Calculated properties

tetragonal Fe$_4$Rh$_5$Zn in P4/mmm, (110) surface, 8.4 Å thick film by GGA-PBEsol -> E$_{surf}$ 2.23 J/m²
SrRh4Ga6 in P-6m2 by r²SCAN -> average DOS within approximately ±0.4 eV of the Fermi level 0.406 states/eV per atom
tetragonal In$_4$PAsSb$_2$ in I$\bar{4}$2m, neutral interstitial arsenic, supercell size: 32 atoms by r²SCAN -> maximum change in position of a host atom 1.323 Å
tetragonal Ba$_2$ZnGa$_4$Ge$_3$ in P$\bar{4}$m2 by SOGGA -> average DOS within approximately ±0.4 eV of the Fermi level 0.313 states/eV per atom
La2SeSTe4, neutral La vacancy (next to 4 S, 1 Se and 4 Te) in a sheet, 32-atom cell by GGA-PBEsol -> average DOS within approximately ±0.4 eV of the Fermi level 0.385 states/eV per atom
cubic CaPdBi in F$\bar{4}$3m by GGA-PBEsol -> mean atomic volume 25.0 Å³/atom
rhombohedral Zn$_2$CrAl$_3$O$_8$ in R$\bar{3}$m, neutral aluminum vacancy, supercell size: 28 atoms by BLYP -> computed widest DOS gap near the Fermi level E$_F$ 0.500 eV, computed gap between the highest occupied and lowest unoccupied levels 0.000 eV
trigonal Hf$_2$Mo$_2$C$_3$Si in P3m1 by PET-OMat-S (machine-learned potential) -> elastic modulus C$_{44}$ 163.3 GPa, ν (Hill average) 0.259
monoclinic MgB$_2$F$_8$ in C2/m, 2D slab, 1-layer by DFT-LDA -> computed energy gap 8.30 eV
Hf3TiS4Se4, sheet by N12 -> electron affinity 5.18 eV
SnSi5N8 in Pm by MS2 -> hole effective mass (harmonic mean over directions) 1.312 m₀, mixing energy relative to Si$_3$N$_4$ and Sn$_3$N$_4$ in the P63/m structure 98.67 meV/atom
trigonal Co$_4$Ni$_2$Cu in P3m1 by r²SCAN -> average DOS within approximately ±0.4 eV of the Fermi level 0.806 states/eV per atom, spin polarization near the Fermi level -65.78 %, Hill-averaged shear modulus G$_H$ 93.49 GPa, modulus of elasticity (Hill average) 244.3 GPa, elastic modulus C$_{11}$ 373.9 GPa, elastic modulus C$_{12}$ 167.4 GPa
rhombohedral Pd$_3$AgSe$_6$ in R3, selenium-site tellurium (site 1 of 2), 1 in every 24 substituted by GGA-PBEsol -> ΔE$_{sub}$ 0.04 eV
HfW3C4 in C2/m, (010) surface, 7.8 Å film by r²SCAN -> average DOS within approximately ±0.2 eV of the Fermi level 0.445 states/eV per atom
Sr3Ga3Ge2TaO14 in P321, Fe substituting for Ge, 1 in 4 by r²SCAN -> lattice constant a 8.442 Å, c-axis lattice parameter 5.085 Å, avg. dopant–NN distance (4 neighbors) 1.779 Å, change in cell volume per atom 0.455 %
rhombohedral Ir$_2$CuAl$_4$ in R$\bar{3}$m by r²SCAN -> lattice constant a 4.212 Å, c-axis lattice parameter 19.96 Å, ρ 9.027 g/cm^3, avg. NN distance r$_{NN}$ 2.503 Å, minimum distance between any two atoms 2.477 Å
tetragonal TaMo$_3$W$_2$Al$_2$ in I4mm by GGA-PBEsol -> average DOS within approximately ±0.4 eV of the Fermi level 0.959 states/eV per atom, Hill-averaged shear modulus G$_H$ 58.51 GPa, modulus of elasticity (Hill average) 161.3 GPa, highest Gamma-point phonon wavenumber of the calculated cell 335.1 cm⁻¹, mixing energy relative to Ta$_2$WAl and Mo$_2$WAl in the P4/mmm structure 21.80 meV/atom, ν (Hill average) 0.378
rhombohedral Ta$_3$Nb$_4$C$_7$ in R$\bar{3}$m by PET-MAD-S 1.6 (machine-learned potential) -> Hill-averaged shear modulus G$_H$ 130.3 GPa, modulus of elasticity (Hill average) 329.3 GPa, elastic modulus C$_{11}$ 398.9 GPa, elastic modulus C$_{12}$ 121.5 GPa, elastic modulus C$_{13}$ 176.3 GPa, elastic modulus C$_{33}$ 345.4 GPa
Fe4Ni5, (100) film, about 11 Å thick ({110} on the underlying cubic axes), with Ru for the outermost Fe by HISS (remark: doubtful: the cells may be in different spin or electronic states, so their differences needn't come from the stated change) -> work function Φ 4.35 eV
cubic Rh$_4$Ni$_3$PtGe$_4$ in P$\bar{4}$3m by GGA-PBEsol -> incompressibility 193 GPa
tetragonal TaCoAl$_2$ in P4/mmm by OFR2 (remark: doubtful: it includes the strain energy of another functional's geometry) -> ΔE$_f$ -0.44 eV/atom
trigonal W$_5$MoN$_6$ in P3m1, tungsten-site niobium (site 5 of 5), 1 in every 20 substituted by HSE -> average DOS within approximately ±0.4 eV of the Fermi level 0.536 states/eV per atom
tetragonal YbBi$_2$O$_4$I in P4/mmm, neutral antisite iodine on the ytterbium sublattice, 32-atom cell, μ$_i$ = μ$_i$(pure element) by HSE (remark: doubtful: it includes the strain energy of another functional's geometry) -> E$_f$ 8.44 eV
germanium monosulfide, germanium-site copper in a sheet, 1 in every 16 substituted by GGA-PBEsol -> total spin moment m$_s$ of the cell 1 μ_B, maximum local spin moment 0.198 μ_B